Relaxed structures from a DFT study of one H2O molecule in amorphous CaMgSi2O6

They can include metastable forms, forms that only their symmetry keeps from distorting, and reference structures, such as a clean host or a free molecule. Many lattices were held, and may come from another functional. Learned potentials proposed many of the starting structures, and made any amorphous part.

A cell of the film with one added H2O (11 Ca, 2 H, 11 Mg, 67 O and 22 Si atoms), relaxed in r2SCAN+rVV10:
113
Lattice="11.088 0.1315 -0.0859 0.1292 11.3182 0.2728 -0.0881 0.2735 10.9862" pbc="T T T"
O 2.747 0.17 0.227
Ca 7.337 5.237 0.227
O 8.828 7.231 0.529
O 1.867 8.905 0.766
O 5.504 10.407 0.92
O 1.815 3.924 1.038
O 5.095 7.758 0.954
O 9.409 4.823 1.104
O 0.358 6.408 1.167
O 9.247 9.726 1.238
O 6.764 2.588 1.271
Mg 4.118 0.706 1.48
Si 9.906 6.34 1.462
O 4.293 4.954 1.889
Mg 2.39 5.747 1.91
Si 5.222 9.075 1.891
Si 1.894 3.123 2.429
Si 2.227 8.925 2.445
O 3.122 2.074 2.454
O 6.87 5.373 2.537
O 3.766 9.504 2.458
O 0.434 2.335 2.673
Si 6.558 2.12 2.837
O 5.679 0.74 2.916
Ca 10.209 10.664 2.886
Si 5.392 4.879 3.04
O 2.106 7.425 2.982
O 9.644 6.545 3.057
O 6.295 8.994 3.08
O 1.302 10.039 3.112
Ca 8.906 4.188 3.245
O 8.036 2.072 3.454
O 5.638 3.297 3.541
O 1.932 4.362 3.533
Ca 7.474 7.16 3.876
Si 0.227 2.043 4.29
O 10.505 0.783 4.434
O 5.016 5.797 4.362
Ca 0.45 6.81 4.399
Mg 6.55 10.524 4.374
Ca 3.977 1.568 4.46
O 10.667 9.003 4.747
O 10.382 3.37 4.782
O 8.49 10.525 4.806
O 1.684 1.86 4.956
O 3.541 10.729 5.011
Mg 8.637 1.116 5.07
O 3.961 8.059 5.146
O 8.178 5.32 5.212
Mg 2.269 3.91 5.41
Ca 1.299 10.604 5.361
O 6.51 1.232 5.564
Si 4.229 6.5 5.643
Si 9.335 9.338 5.608
H 7.45 4.847 5.811
H 8.813 5.808 5.799
O 8.289 8.141 5.83
Si 4.134 9.505 5.838
O 2.744 5.86 5.942
O 3.954 3.153 6.013
O 5.69 9.835 6.176
Si 6.816 2.498 6.574
Mg 10.151 3.869 6.616
O 6.572 4.074 6.597
O 10.269 5.95 6.811
O 8.413 2.252 6.891
O 5.271 6.628 6.886
O 1.08 3.571 7
O 10.031 9.954 7.016
O 3.192 9.499 7.196
Si 4.309 2.988 7.548
Mg 6.129 11.283 7.482
Ca 6.857 8.15 7.585
O 5.651 1.986 7.721
Ca 1.457 5.831 7.902
O 7.69 10.307 8.013
O 3.062 2.027 8.177
Mg 6.023 5.285 8.207
Si 1.584 2.816 8.336
Si 9.569 5.849 8.329
Si 9.232 10.29 8.403
O 9.614 4.199 8.509
O 4.365 4.263 8.477
O 8.002 6.304 8.509
O 9.527 0.449 8.67
O 1.665 7.949 8.735
Si 2.867 8.987 8.694
O 0.663 1.568 8.784
Mg 8.537 2.665 8.954
O 5.309 10.949 9.277
O 1.713 3.987 9.41
O 10.713 6.351 9.385
O 4.2 8.392 9.42
O 2.403 10.378 9.466
Mg 3.68 0.75 9.557
O 9.57 9.221 9.609
Si 10.601 1.111 9.698
O 6.95 3.496 9.805
O 5.398 6.152 10.104
O 7.036 0.888 10.389
O 9.833 2.273 10.443
Mg 0.961 7.407 10.502
O 7.184 9.421 10.527
Si 6.316 10.789 10.524
Si 4.356 7.271 10.628
O 4.71 2.093 10.743
Si 6.318 2.342 10.748
Ca 3.622 4.313 10.72
Ca 10.932 4.301 10.693
O 2.88 6.647 10.946
Si 8.718 9.085 11.035
Si 1.806 10.622 10.993
O 0.284 11.144 10.976

A cell of the film with one added H2O (11 Ca, 2 H, 11 Mg, 67 O and 22 Si atoms), relaxed in r2SCAN+rVV10:
113
Lattice="11.088 0.1315 -0.0859 0.1292 11.3182 0.2728 -0.0881 0.2735 10.9862" pbc="T T T"
Ca 3.643 3.966 0.18
O 2.687 0.257 0.261
O 8.633 7.353 0.437
Ca 7.119 5.389 0.698
O 5.071 7.91 0.81
O 2.028 8.943 0.806
O 5.531 10.518 0.878
Mg 1.893 6.405 0.97
Si 9.982 6.625 1.117
O 9.145 9.956 1.077
O 9.45 5.088 1.227
O 6.693 2.742 1.264
O 1.636 4.461 1.286
Mg 4.02 0.847 1.49
O 5.061 5.057 1.717
Si 5.341 9.153 1.844
O 2.977 2.439 2.306
O 10.456 7.401 2.426
Si 2.487 8.803 2.428
O 3.911 9.578 2.501
Si 1.783 3.516 2.601
O 2.507 7.214 2.6
O 5.45 0.887 2.806
Si 6.46 2.128 2.797
O 0.305 2.699 2.803
O 6.444 8.895 2.942
Ca 10.28 9.778 2.928
Ca 9.164 3.915 3.164
Si 5.626 4.889 3.211
O 7.225 5.259 3.248
O 7.971 1.985 3.27
O 1.436 9.528 3.361
O 5.591 3.282 3.623
H 9.97 6.487 3.717
O 10.665 0.443 3.891
O 1.927 4.484 3.871
Si 0.167 1.796 4.213
O 10.228 5.677 4.24
Ca 1.162 6.756 4.33
Ca 3.9 1.66 4.385
O 4.934 5.757 4.424
Mg 8.676 0.943 4.701
Mg 6.945 9.389 4.713
O 8.692 10.286 4.84
O 1.585 1.785 4.968
O 10.041 2.607 5.005
O 10.773 8.613 5.025
O 3.532 10.803 5.018
H 9.878 5.594 5.233
O 3.876 8.081 5.161
Ca 1.304 10.461 5.387
Mg 2.156 3.859 5.63
Ca 7.31 5.955 5.553
O 6.841 1.317 5.701
Si 4.215 6.529 5.685
Si 9.43 9.101 5.743
Si 4.103 9.563 5.82
O 8.142 8.107 5.912
O 3.875 3.142 6.059
O 2.765 5.913 6.11
O 5.658 9.756 6.241
O 9.31 5.108 6.371
O 6.566 4.114 6.598
Si 6.929 2.567 6.747
Mg 10.053 3.346 6.812
O 5.36 6.653 6.836
O 10.084 9.837 7.117
O 0.999 3.598 7.197
O 3.105 9.584 7.151
O 8.383 2.395 7.433
Mg 6.162 11.365 7.376
Si 4.277 3.047 7.587
O 5.611 2.062 7.743
Si 9.368 5.69 7.911
O 7.666 10.319 7.933
O 10.678 6.614 8.034
Ca 6.606 8.207 8.068
O 7.89 6.292 8.213
O 3.026 2.086 8.251
Ca 2.054 5.817 8.32
Mg 6.099 5.219 8.363
Si 9.173 10.317 8.374
Si 1.543 2.811 8.503
O 4.27 4.374 8.486
Si 2.88 9.089 8.67
O 9.516 0.376 8.754
O 0.586 1.553 8.84
O 9.684 4.347 8.814
O 1.683 8.063 8.773
O 4.275 8.454 9.231
O 5.297 11.066 9.211
Mg 8.495 2.876 9.293
Mg 10.991 7.943 9.306
O 2.482 10.453 9.501
Mg 3.658 0.8 9.576
O 9.474 9.174 9.563
O 1.694 3.877 9.688
Si 10.559 1.056 9.784
O 6.806 3.709 9.857
O 5.807 6.519 9.925
O 6.987 1.083 10.331
O 7.109 9.565 10.376
Si 4.545 7.355 10.463
Si 6.286 10.968 10.474
O 9.849 2.229 10.579
O 3.195 6.472 10.592
O 4.631 2.171 10.761
Si 6.218 2.495 10.761
Ca 10.868 4.291 10.829
Si 8.571 9.209 11.007
Si 1.845 10.631 11.024
O 0.295 11.043 10.969
O 0.01 6.79 11.066

A cell of the film with one added H2O (11 Ca, 2 H, 11 Mg, 67 O and 22 Si atoms), relaxed in r2SCAN+rVV10:
113
Lattice="11.088 0.1315 -0.0859 0.1292 11.3182 0.2728 -0.0881 0.2735 10.9862" pbc="T T T"
Ca 3.702 3.955 0.094
O 2.761 0.309 0.202
O 0.101 6.513 0.289
Ca 7.109 5.297 0.612
O 8.683 7.3 0.607
O 2.078 8.996 0.691
O 5.06 7.882 0.807
O 9.333 4.839 0.921
O 5.507 10.498 0.903
Mg 1.937 6.313 1.059
O 9.294 9.87 1.069
O 1.687 4.351 1.236
Si 9.923 6.339 1.208
O 6.834 2.707 1.281
Mg 4.105 0.852 1.496
O 5.087 4.981 1.685
Si 5.285 9.121 1.848
O 3.099 2.435 2.372
Si 2.33 8.919 2.356
O 3.845 9.506 2.498
Si 1.829 3.44 2.575
O 2.133 7.357 2.668
O 5.587 0.859 2.818
Si 6.613 2.098 2.809
O 0.41 2.537 2.761
O 10.264 6.368 2.763
O 6.407 8.891 2.928
Ca 10.192 10.326 2.933
Ca 9.285 4.074 3.146
O 1.315 9.88 3.11
Si 5.695 4.84 3.167
O 7.278 5.259 3.183
O 8.124 2.01 3.319
O 5.72 3.248 3.616
O 1.79 4.471 3.825
O 10.689 0.543 4.239
Si 0.293 1.877 4.304
Ca 0.797 6.584 4.334
Ca 4.102 1.718 4.432
O 4.939 5.65 4.366
Mg 6.915 9.475 4.652
O 10.699 8.714 4.805
O 8.649 10.415 4.821
Mg 8.712 1.074 4.895
O 10.205 2.877 4.938
O 3.456 10.613 4.941
O 1.743 1.876 5.002
O 3.942 7.961 4.995
Ca 1.243 10.271 5.346
Ca 7.436 6.014 5.461
Mg 2.263 3.914 5.58
Si 4.241 6.449 5.61
Si 9.378 9.149 5.621
O 6.777 1.364 5.693
Si 4.102 9.375 5.741
O 8.095 8.172 5.767
O 4.008 3.301 6.08
O 2.775 5.898 6.068
H 3.645 11.352 6.092
O 9.54 5.372 6.172
O 5.628 9.684 6.186
O 3.993 0.555 6.588
O 6.71 4.176 6.58
Si 6.976 2.607 6.726
Mg 10.135 3.558 6.719
O 5.38 6.63 6.763
O 3.058 9.311 7.048
H 3.332 1.07 7.085
O 1.095 3.701 7.138
O 10.04 9.712 7.053
O 8.501 2.389 7.263
Mg 6.042 11.38 7.362
Si 4.396 3.182 7.612
O 5.73 2.208 7.833
Si 9.469 5.814 7.762
O 7.641 10.317 7.923
Ca 6.583 8.237 7.984
O 7.968 6.372 8.08
O 10.771 6.691 8.118
O 3.117 2.214 8.273
Mg 6.183 5.309 8.284
Ca 2.069 5.895 8.278
Si 9.162 10.224 8.328
Si 1.594 2.893 8.435
O 4.359 4.483 8.536
O 9.741 4.403 8.605
Si 2.9 9.085 8.647
O 0.656 1.601 8.686
O 1.687 8.114 8.904
O 9.751 11.612 8.855
Mg 8.56 2.967 9.133
O 4.298 8.453 9.204
O 5.38 11.069 9.262
O 2.583 10.526 9.389
Mg 11.037 7.93 9.499
Mg 3.783 0.864 9.566
Si 10.617 1.056 9.59
O 1.732 3.943 9.628
O 9.45 9.104 9.561
O 6.912 3.696 9.872
O 5.848 6.553 9.88
O 7.069 1.024 10.407
O 9.877 2.218 10.375
Si 4.566 7.355 10.439
O 7.149 9.525 10.478
Si 6.336 10.936 10.536
O 3.22 6.473 10.62
Ca 10.909 4.236 10.707
O 4.745 2.189 10.781
Si 6.347 2.47 10.779
O 0.374 11.101 10.832
Si 1.923 10.693 10.922
Si 8.619 9.122 11.052

A cell of the film with one added H2O (11 Ca, 2 H, 11 Mg, 67 O and 22 Si atoms), relaxed in r2SCAN+rVV10:
113
Lattice="11.088 0.1315 -0.0859 0.1292 11.3182 0.2728 -0.0881 0.2735 10.9862" pbc="T T T"
Ca 3.651 3.948 0.147
O 11.128 6.694 0.184
O 2.723 0.243 0.261
Ca 7.07 5.311 0.631
O 8.621 7.294 0.637
O 5.074 7.873 0.808
O 2.043 8.925 0.753
O 9.307 4.849 0.953
Mg 1.891 6.444 1.023
O 5.502 10.494 0.961
O 9.246 9.865 1.09
O 1.611 4.506 1.247
Si 9.891 6.358 1.216
O 6.684 2.756 1.259
Mg 4.072 0.839 1.482
O 5.041 5.062 1.708
Si 5.297 9.09 1.877
O 2.966 2.511 2.199
Si 2.342 8.889 2.424
Si 1.742 3.544 2.535
O 3.858 9.444 2.527
O 0.299 2.688 2.739
O 2.122 7.331 2.727
Si 6.51 2.173 2.8
O 10.258 6.421 2.77
O 5.457 0.959 2.87
O 6.413 8.859 2.964
Ca 10.214 10.15 2.952
O 1.351 9.887 3.149
Ca 9.213 4.141 3.195
Si 5.644 4.933 3.19
O 7.229 5.336 3.218
O 8.032 2.079 3.26
O 5.654 3.336 3.624
O 1.836 4.449 3.866
O 10.619 0.564 4.032
Si 0.185 1.906 4.221
Ca 3.824 2.044 4.262
O 4.871 5.705 4.397
Ca 0.795 6.623 4.392
Mg 8.715 1.043 4.727
Mg 6.931 9.376 4.713
O 8.65 10.368 4.83
O 1.621 1.826 4.937
O 10.755 8.744 4.876
O 3.514 10.572 4.916
O 10.106 2.822 4.957
O 3.812 7.943 5.127
Ca 1.31 10.488 5.339
H 5.549 1.039 5.533
Ca 7.407 5.999 5.533
H 4.242 11.421 5.622
Mg 2.16 3.951 5.669
Si 4.167 6.427 5.684
Si 9.415 9.15 5.674
O 7.029 1.376 5.757
O 8.158 8.134 5.815
Si 4.082 9.37 5.811
O 4.657 0.786 5.953
O 3.931 3.371 6.079
O 2.693 5.88 6.136
O 9.517 5.301 6.199
O 5.633 9.562 6.249
O 6.719 4.15 6.591
Si 7.055 2.61 6.825
Mg 10.101 3.497 6.777
O 5.319 6.573 6.826
O 3.071 9.495 7.13
O 10.044 9.756 7.103
O 1.03 3.607 7.196
O 8.52 2.443 7.48
Mg 6.103 11.311 7.483
Si 4.339 3.078 7.585
O 5.731 2.168 7.807
Si 9.457 5.8 7.775
Ca 6.56 8.169 8.041
O 7.627 10.242 7.969
O 7.94 6.327 8.083
O 10.749 6.718 8.054
O 3.086 2.078 8.188
Mg 6.123 5.231 8.309
Ca 2.059 5.823 8.347
Si 9.145 10.209 8.381
Si 1.591 2.77 8.456
O 4.314 4.367 8.549
O 0.633 1.497 8.743
O 9.769 4.454 8.697
Si 2.878 9.082 8.682
O 1.689 8.068 8.885
O 9.673 11.587 8.979
O 4.283 8.448 9.222
Mg 8.579 3.055 9.29
O 5.323 11.054 9.3
Mg 11.012 7.929 9.452
O 2.517 10.477 9.473
Mg 3.68 0.815 9.563
O 9.42 9.067 9.591
Si 10.581 1.023 9.675
O 1.739 3.805 9.672
O 6.848 3.707 9.871
O 5.817 6.526 9.88
O 7.009 1.036 10.428
Si 4.55 7.343 10.449
O 9.895 2.221 10.458
O 7.113 9.531 10.496
O 3.196 6.47 10.62
Si 6.294 10.937 10.574
Ca 10.917 4.24 10.749
O 4.663 2.161 10.75
Si 6.255 2.476 10.755
O 0.323 11.055 10.924
Si 1.869 10.635 10.999
Si 8.58 9.112 11.074

A cell of the film with one added H2O (11 Ca, 2 H, 11 Mg, 67 O and 22 Si atoms), relaxed in r2SCAN+rVV10:
113
Lattice="10.9165 -0.1221 -0.0619 -0.1246 11.3665 -0.1936 -0.0607 -0.1931 11.0046" pbc="T T T"
O 2.239 4.865 -0.093
Mg 10.198 2.598 0.027
O 8.413 3.623 -0.042
O 2.106 9.859 -0.031
Mg 2.45 7.923 0.221
H 7.568 3.246 0.257
O 8.221 8.495 0.265
O 9.108 5.9 0.393
H 8.552 4.495 0.479
Ca 9.915 10.258 0.52
O 9.088 1.016 0.804
O 3.688 0.648 0.903
Si 7.494 0.882 0.964
Ca 2.467 2.763 0.986
O 4.59 3.649 1.044
Si 8.507 7.171 1.152
Ca 5.98 8.679 1.158
Si 2.491 10.872 1.16
O 4.1 7.092 1.437
Ca 0.306 5.81 1.542
O 6.759 2.218 1.56
O 6.938 11.027 1.726
O 10.731 3.454 1.838
O 1.214 0.225 1.919
O 7.176 6.915 1.995
O 1.651 7.574 1.957
Si 5.603 3.205 2.164
O 9.791 7.432 2.195
O 3.126 10.1 2.435
Si 2.982 6.895 2.612
O 9.796 9.995 2.845
O 6.432 4.425 2.87
Ca 5.075 -0.044 2.99
O 2.591 5.4 3.044
O 2.068 2.312 3.243
Si 10.25 3.015 3.317
Si 1.183 0.977 3.423
O 4.908 2.348 3.404
Si 9.948 8.511 3.403
O 5.846 8.93 3.374
O 10.518 1.385 3.548
O 8.63 3.157 3.539
Mg 7.027 7.105 3.888
O 3.371 7.887 3.921
Ca 8.513 0.254 3.952
Mg 1.942 9.438 3.958
Si 7.459 4.144 4.116
Mg 2.067 3.997 4.22
O 8.636 8.198 4.379
O 0.328 8.296 4.356
Si 4.733 8.61 4.474
O 1.614 -0.001 4.611
O 0.079 3.912 4.588
O 6.354 0.733 4.76
O 7.947 5.517 4.779
Si 5.498 2.105 4.957
O 6.544 3.327 5.189
O 5.477 7.344 5.281
O 4.534 9.935 5.364
O 8.084 10.343 5.786
Si 8.636 8.828 5.908
O 4.324 1.904 6.013
O 1.004 6.521 6.019
O 1.972 9.172 5.963
O 2.467 4.229 6.101
Mg 6.168 10.837 6.059
O 8.932 1.931 6.197
Si 0.74 8.192 6.199
Mg 10.603 3.254 6.386
O 10.182 8.925 6.41
Ca 2.789 11.131 6.475
Si 2.143 5.652 6.806
Mg 8.27 5.897 6.754
Si 5.095 6.822 6.785
O 7.797 7.805 6.776
O 3.536 6.479 6.86
O 6.108 5.556 7.001
Ca 9.972 0.021 7.354
Si 8.233 2.68 7.449
Mg 3.485 3.037 7.387
O 9.018 4.136 7.507
O 0.549 2.198 7.661
O 6.687 3.086 7.776
O 5.372 7.989 7.872
O 6.231 0.165 8.037
O 0.911 7.988 7.952
Si 6.017 4.482 8.298
O 1.604 5.135 8.257
O 1.066 -0.149 8.371
O 3.442 9.813 8.493
O 2.978 1.577 8.613
O 4.485 4.2 8.633
O 9.427 6.654 8.566
O 8.514 1.592 8.682
Si 1.354 1.406 8.831
O 8.386 10.438 8.821
Si 7.497 0.304 9.023
Si 10.735 7.465 9.057
Ca 7.589 8.342 9.059
Si 4.388 8.619 9.071
Mg 1.501 9.63 9.057
O 6.839 5.258 9.44
Mg 8.884 4.968 9.542
O 3.603 7.39 9.749
Ca 4.548 0.229 9.785
Si 1.095 5.047 9.789
O 10.561 8.864 9.794
O 10.658 4.102 9.936
O 5.492 9.282 10.063
O 0.73 6.652 10.194
O 0.896 1.69 10.361
O 6.768 0.623 10.464
Ca 4.396 5.309 10.741

A cell of the film with one added H2O (11 Ca, 2 H, 11 Mg, 67 O and 22 Si atoms), relaxed in r2SCAN+rVV10:
113
Lattice="10.9165 -0.1221 -0.0619 -0.1246 11.3665 -0.1936 -0.0607 -0.1931 11.0046" pbc="T T T"
O 2.233 9.86 -0.143
Mg 10.335 2.629 0.03
O 8.111 8.325 0.122
Mg 2.439 7.923 0.166
O 9.013 5.741 0.4
Ca 9.497 10.256 0.377
O 9.025 1.27 0.641
O 3.755 0.673 0.828
Si 7.461 1.008 0.901
Ca 2.579 2.785 0.857
O 4.638 3.693 1.035
Si 8.392 7.037 1.078
Ca 5.934 8.68 1.092
Si 2.563 10.878 1.057
O 4.045 7.107 1.37
O 7.051 10.956 1.426
Ca 0.226 5.859 1.489
O 1.279 0.255 1.75
O 6.68 2.105 1.789
O 10.703 3.531 1.795
O 7.055 6.89 1.94
O 1.616 7.639 1.919
O 9.658 7.387 2.136
Si 5.59 3.238 2.201
O 3.201 10.124 2.34
Si 2.943 6.928 2.56
O 9.716 9.984 2.682
Ca 5.216 0.008 2.803
O 6.443 4.442 2.891
O 2.55 5.442 2.994
O 2.093 2.407 3.061
Si 1.254 1.054 3.194
Si 10.266 3.034 3.261
Si 9.843 8.52 3.29
O 5.804 8.983 3.318
O 10.583 1.403 3.374
O 4.824 2.427 3.442
O 8.658 3.136 3.553
Mg 6.987 7.048 3.834
Mg 1.904 9.404 3.787
O 3.341 7.916 3.87
Si 7.48 4.122 4.112
Ca 8.692 0.301 4.211
Mg 2.083 4.016 4.156
O 0.227 8.324 4.255
O 8.527 8.259 4.301
O 1.757 0.076 4.378
Si 4.715 8.627 4.427
O 0.105 3.863 4.571
O 6.357 0.71 4.69
O 7.964 5.503 4.764
Si 5.496 2.08 4.928
H 0.576 0.014 5.1
O 6.567 3.287 5.171
O 5.439 7.314 5.203
O 10.458 11.077 5.309
O 4.508 9.882 5.404
H 10.539 10.125 5.517
O 1.02 6.51 5.929
Si 8.522 8.755 5.875
O 1.808 9.244 5.851
O 7.974 10.264 5.939
O 4.358 1.831 6.017
O 2.505 4.221 6.046
Mg 6.103 10.86 6.045
Si 0.689 8.143 6.142
O 8.873 1.911 6.206
Mg 10.556 3.216 6.358
O 10.073 8.712 6.386
Ca 2.801 11.101 6.442
Mg 8.238 5.86 6.732
Si 5.079 6.811 6.724
O 7.691 7.715 6.721
Si 2.135 5.633 6.752
O 3.513 6.486 6.824
O 6.069 5.535 6.988
Mg 3.501 3.013 7.327
Si 8.163 2.699 7.42
O 8.965 4.136 7.475
Ca 9.867 0.096 7.586
O 0.534 2.231 7.668
O 6.602 3.052 7.703
O 5.347 7.975 7.819
O 0.887 7.976 7.903
O 6.221 0.164 8.041
O 1.506 5.129 8.174
Si 5.965 4.442 8.267
O 1.044 -0.133 8.376
O 3.396 9.773 8.368
O 2.991 1.551 8.534
O 9.377 6.677 8.535
O 4.428 4.198 8.602
O 8.446 1.677 8.71
Si 1.375 1.42 8.79
Si 10.695 7.482 9.014
Ca 7.489 8.408 8.964
Si 4.333 8.599 8.995
Mg 1.474 9.629 9.014
Si 7.404 0.416 9.095
O 8.288 10.548 9.102
O 6.828 5.119 9.438
Mg 8.841 5.037 9.555
Ca 4.503 0.175 9.72
Si 1.033 5.033 9.722
O 3.572 7.36 9.68
O 10.541 8.887 9.758
O 10.58 4.085 9.891
O 5.419 9.298 9.987
O 0.669 6.638 10.145
O 0.971 1.742 10.325
O 6.614 0.883 10.451
Ca 4.4 5.316 10.707
O 2.147 4.662 10.814

A cell of the film with one added H2O (11 Ca, 2 H, 11 Mg, 67 O and 22 Si atoms), relaxed in r2SCAN+rVV10:
113
Lattice="10.9165 -0.1221 -0.0619 -0.1246 11.3665 -0.1936 -0.0607 -0.1931 11.0046" pbc="T T T"
Mg 10.367 2.577 0.075
O 8.042 8.216 0.127
O 2.115 9.865 0.081
O 2.095 4.888 0.164
Ca 9.185 10.195 0.177
Mg 2.4 7.912 0.348
O 8.969 5.684 0.519
O 8.982 1.273 0.59
Si 7.4 1.026 0.786
O 3.717 0.677 0.887
O 4.656 3.654 0.983
Ca 2.532 2.766 1.122
O 6.867 10.93 1.136
Si 8.361 7.003 1.175
Ca 5.893 8.663 1.157
Si 2.516 10.932 1.222
O 4.062 7.129 1.406
Ca 0.161 5.759 1.578
O 6.677 2.054 1.801
O 10.827 3.389 1.853
O 1.342 0.398 2.058
O 7.057 6.947 2.086
O 1.628 7.362 2.083
H 9.877 0.326 2.234
Si 5.626 3.264 2.158
O 9.658 7.357 2.211
O 9.34 10.887 2.4
O 3.227 10.188 2.469
Si 3.062 6.852 2.678
Ca 5.232 0.071 2.764
O 6.545 4.447 2.777
H 10.181 10.283 2.791
O 3.003 5.38 3.266
O 0.075 9.519 3.285
O 2.185 2.45 3.378
O 4.843 2.519 3.415
Si 10.384 3.098 3.376
O 5.847 9.062 3.427
Si 1.363 1.099 3.579
O 8.75 3.221 3.558
Si 10.09 8.133 3.569
O 10.688 1.502 3.744
O 3.385 7.975 3.884
Mg 1.932 9.531 3.893
Si 7.534 4.226 4.049
Mg 7.065 7.275 3.957
O 8.61 8.58 4.211
Ca 8.502 0.784 4.322
Mg 2.2 4.089 4.362
Si 4.723 8.663 4.495
O 0.179 4.108 4.569
O 1.808 0.113 4.745
O 6.278 0.785 4.686
O 7.983 5.61 4.722
O 10.743 7.271 4.748
Si 5.486 2.204 4.908
O 6.646 3.343 5.095
O 5.449 7.337 5.258
O 4.484 9.879 5.512
O 1.776 8.963 5.791
Si 8.633 9.012 5.822
O 8.042 10.52 5.868
O 4.396 2.02 6.028
Mg 6.075 10.912 6.009
O 9.071 2.01 6.144
O 2.275 4.035 6.318
Si 0.593 7.997 6.261
O 10.159 9.086 6.368
Mg -0.024 3.525 6.488
O 0.996 6.323 6.456
O 7.797 7.892 6.6
Ca 2.677 10.904 6.551
Mg 8.376 5.973 6.689
Si 5.119 6.755 6.746
O 3.614 6.231 6.818
O 6.228 5.59 7.047
Si 2.205 5.484 7.051
Ca 9.997 0.062 7.398
Si 8.368 2.76 7.385
Mg 3.537 2.931 7.457
O 9.141 4.205 7.474
O 6.799 3.1 7.655
O 0.519 2.179 7.756
O 5.262 7.913 7.871
O 6.18 0.166 8.003
O 0.735 8.081 8.014
Si 6.095 4.429 8.281
O 0.877 11.196 8.299
O 3.297 9.72 8.494
O 2.994 1.455 8.585
O 8.555 1.602 8.578
O 4.562 4.142 8.6
O 1.861 4.993 8.563
O 9.296 6.723 8.594
Si 1.38 1.384 8.879
Ca 7.39 8.342 8.925
Si 7.417 0.443 8.984
O 8.219 10.51 9.039
Si 10.621 7.483 9.132
Si 4.25 8.535 9.064
Mg 1.393 9.631 9.226
O 6.883 5.09 9.504
Mg 8.855 5.052 9.636
Ca 4.517 0.134 9.787
O 3.443 7.329 9.753
Si 1.044 5 9.945
O 10.573 4.057 9.98
O 10.504 8.843 9.952
O 5.367 9.218 10.023
O 0.59 6.602 10.22
O 6.638 1.037 10.313
O 1.037 1.738 10.421
Ca 4.317 5.277 10.707

A cell of the film with one added H2O (11 Ca, 2 H, 11 Mg, 67 O and 22 Si atoms), relaxed in r2SCAN+rVV10:
113
Lattice="11.6196 -0.3585 -0.2594 -0.3562 11.3331 -0.1725 -0.2551 -0.1723 10.9692" pbc="T T T"
O 8.745 7.351 -0.244
Si 3.246 5.13 -0.114
Mg 4.127 7.84 -0.115
O 10.961 9.014 -0.004
Si 7.559 10.506 0.034
O 11.158 6.437 0.079
Ca 4.326 0.259 0.288
O 2.396 6.404 0.324
Si 10.21 7.7 0.515
O 2.806 9.306 0.501
O 6.135 11.075 0.469
Si 1.674 2.631 0.731
Ca 10.811 -0.283 0.757
O 4.471 5.003 0.942
O 2.555 1.45 1.321
O 8.931 4.753 1.325
O 8.41 9.963 1.279
O 8.054 2.229 1.632
Mg 0.909 6.311 1.614
O 1.03 3.75 1.754
O 4.235 7.995 2.043
O 9.877 7.599 2.104
Si 2.769 8.849 2.074
Mg 6.938 0.746 2.304
Si 8.087 3.746 2.262
O 6.488 4.127 2.254
Si 5.001 4.611 2.406
O 5.057 1.044 2.559
O 1.575 7.877 2.561
Mg 8.275 8.608 2.592
O 6.755 7.568 2.809
Mg 9.581 5.801 2.936
Mg 2.255 0.424 2.959
O 0.317 0.497 2.954
O 4.056 3.483 3.06
O 2.857 10.102 3.083
Si 0.373 4.01 3.234
O -0.109 5.553 3.182
Si 5.255 7.412 3.2
O 10.959 2.49 3.344
O 4.869 5.839 3.477
Si 4.569 2.071 3.695
O 8.625 4.146 3.744
O 6.744 10.94 3.71
Si 11.183 0.943 3.886
O 9.656 0.41 4.001
O 1.577 3.947 4.325
O 3.279 1.328 4.383
O 8.675 9.303 4.414
Si 8.123 10.883 4.536
Ca 0.536 7.714 4.584
O 4.756 8.194 4.567
Ca 4.513 10.674 4.578
O 9.798 6.839 4.75
O 5.692 2.357 4.82
Si 9.56 8.299 5.415
O 0.442 1.25 5.499
Si 1.554 4.773 5.742
O 10.995 8.952 5.706
Mg 2.215 2.032 5.821
Ca 5.572 4.534 5.798
O 1.839 6.338 5.769
Ca 9.067 4.671 5.86
O 7.229 6.094 5.995
O 8.206 0.094 6.181
Si 4.632 7.876 6.179
Mg 6.766 1.468 6.258
O 0.035 4.521 6.367
O 2.638 3.887 6.569
O 3.404 8.895 6.576
O 4.442 6.381 6.688
O 7.533 3.28 6.795
O 8.605 8.284 6.758
O 6.043 8.439 6.794
O 5.223 0.362 6.857
Si 7.272 7.356 6.946
Ca 0.184 11.14 7.162
O 2.712 0.958 7.429
H 11.007 7.94 7.466
Mg 2.834 6.162 7.816
O 5.353 3.736 7.965
Si -0.056 4.728 8.027
O 10.072 4.926 7.985
H 10.382 6.584 8.036
Si 4.177 0.486 8.086
Si 2.834 9.143 8.127
O 1.285 9.48 8.199
Ca 8.465 -0.358 8.309
Si 6.85 3.122 8.28
O 10.676 7.502 8.272
O 10.62 0.459 8.45
O 7.224 6.818 8.508
Ca 3.151 3.078 8.592
O 0.226 3.202 8.618
O 1.104 5.685 8.558
O 7.155 1.573 8.659
O 3.734 10.359 8.717
O 3.125 7.801 8.981
Si 10.909 1.824 9.254
Mg 5.673 5.275 9.345
O 4.35 1.424 9.398
O 3.709 5.185 9.433
O 7.218 3.989 9.632
O 7.14 9.223 9.759
O 9.706 2.64 9.906
Si 7.129 7.602 9.958
Ca 0.808 7.941 9.983
Ca 9.262 4.858 10.148
O 8.624 0.125 10.527
Mg 7.971 2.008 10.54
O 5.737 7.016 10.507
O 2.269 3.485 10.732
O 0.256 1.728 10.815
